First-principles data

- trigonal BiSnSbO$_6$ in No. 149, silicon at the antimony position, at the chemical potential limit most favorable to the defect: r2SCAN with HSE06 band edges (remark: further charges may be stable) energy of defect formation with the Fermi level at the gap centre 1.29 eV
- rhombohedral yttrium tungsten nitride YWN$_3$ in No. 161: r2SCAN electron polaron coupling constant α 0.975, electron polaron binding energy 73 meV, electron polaron effective mass 0.87 mₑ, effective mass of the hole polaron 1.9 mₑ
- monoclinic sodium cerium plutonium selenide Na$_2$CePuSe$_4$ in No. 10: r2SCAN+rVV10 VBM offset between the two spin channels 1.64 eV, energy of the other spin channel's band edge above the conduction band minimum 0.91 eV
- pyrochlore Cd$_2$Re$_2$O$_7$: rev-vdW-DF2 total magnetic moment per atom 0.00 μ_B/atom
- monoclinic Ba$_6$IrP$_2$Br$_3$ in No. 12, 193Ir nuclear gamma resonance (NGR) spectrum: r2SCAN+rVV10 Ir Mössbauer ΔE$_Q$ 0.02 mm/s, electric field gradient V$_{zz}$ at Ir 0.142 ×10²¹ V/m², (V$_{xx}$ − V$_{yy}$)/V$_{zz}$ at the Ir site 0.78
- tetragonal barium bismuth fluoride BaBiF$_6$ in No. 132: r2SCAN cell volume per atom 18.0 A^3/atom
- La2O3 in P-3m1, Be migration by the interstitial mechanism, hexagonal, charge +2: HSE06 E$_{mig}$ within the (0 0 1) plane 0.73 eV
- Zn2SiO5 in Imm2: r2SCAN powder d$_{eff}$ 0.39 pm/V
- F-43m AlAs(111)A on Pnma BiF3(101): r2SCAN+rVV10 with HSE06 band edges (remark: this method missed its lab check) conduction-band offset (AlAs minus BiF$_3$) 0.03 eV
- tetragonal intermetallic TiNb$_5$Sn$_2$ in No. 115: r2SCAN Curie–Weiss temperature -32 K
- monoclinic Ca$_3$Cu$_3$(AsO$_4$)$_4$ in No. 14: r2SCAN+U Curie point T$_c$ 1.4 K
- trigonal TlRaIO$_6$ in No. 149: r2SCAN root-mean-square displacement of Tl along one axis at 0 K 0.034 Å, root-mean-square displacement of Ra along one axis at 0 K 0.035 Å, root-mean-square displacement of I along one axis at 0 K 0.033 Å, root-mean-square displacement of O along one axis at 0 K 0.063 Å